When tetragonal Sc$_{2}$O$_{2}$Se (I4/mmm, tetragonal) (temperature: 600, bands: hse06, doping: 21) is calculated with Boltzmann transport with scattering in proportion to the density of states (r2SCAN's bands fitted to HSE06's, with spin-orbit coupling), the S (n-type, 10²¹ cm⁻³, 600 K, 1/τ ∝ DOS) is -107 μV/K and the thermopower at 600 K for hole doping of 10²¹ cm⁻³ in the DOS scattering model is 98 μV/K.
We ran hybrid DFT (HSE06) on hexagonal VSe (P6$_{3}$/mmc, hexagonal) (temperature: 300) (remark: without scattering by spins) and found that its BTE-calculated κ$_{latt}$ in the direction of easiest heat flow at 300 K (DFT-HSE06) is 23.82 W m-1 K-1, its Tr(κ$_{L}$)/3 of the isotope-pure crystal at 300 K from the phonon Boltzmann equation with HSE06 is 19.85 W m-1 K-1, its κ$_{ph}$(300 K) along a from HSE06 Boltzmann transport calculations is 15.99 W m-1 K-1, its HSE06 phonon thermal conductivity in the b direction at 300 K from Boltzmann transport theory is 15.99 W m-1 K-1 and its κ$_{L}$,c (300 K, BTE, HSE06) is 23.82 W m-1 K-1.
We ran r2SCAN+rVV10 on rhombohedral W$_{2}$TeS$_{3}$ (R3m, rhombohedral) (temperature: 300) and found that its lattice thermal conductivity κ$_{L}$ in the c direction at 300 K from the phonon BTE with the r2SCAN functional is 2.31 W m-1 K-1.
We ran hybrid DFT (HSE06) on rhombohedral SrHf(BO$_{3}$)$_{2}$ (R-3, rhombohedral) and found that its theoretical smallest direct band-gap energy E$_{g}$,dir is 7.18 eV.
When monoclinic Al$_{32}$O$_{47}$ (C2, monoclinic) is calculated with DFT (r2SCAN), the K$_{0}$ is 249 GPa.
We ran r2SCAN+rVV10 on Pb2CdGeTe4 (R-3m) and found that its E$_{f}$ is -0.34 eV per atom.
When the (10-11) surface of trigonal Ca$_{6}$CBi$_{2}$ (P-3m1, trigonal) is calculated with DFT (r2SCAN), the work function φ is 2.96 eV.
We ran DFT (r2SCAN) on HgAu2SnS4 (C2/m) and found that its volume is 24.3 Å³/atom.